First-principles data

The reaction O-CrO2Cl* + H2O → O-CrO2(OH)* + HCl (co-reactant's ligand exchange; following O-H* + CrO2Cl2 → O-CrO2Cl* + HCl; the grafted Cr is bonded to one O of the surface) on SiO<sub>2</sub>(101) surface (α-cristobalite) bearing 4.9 OH/nm² as single silanols (A = 1.63 nm² per surface cell) was studied in rev-vdW-DF2//r²SCAN+rVV10 (remark: r2SCAN+rVV10 missed its lab check on barriers), where its surface reaction barrier from the adsorbed reactant, E<sub>act</sub> equals 0.85 eV, its apparent barrier referenced to separated reactants equals 0.22 eV, its reverse reaction barrier relative to the adsorbed product state equals 0.32 eV and its maximum uphill energy along the full pathway through desorption, from any state to any later one equals 0.86 eV.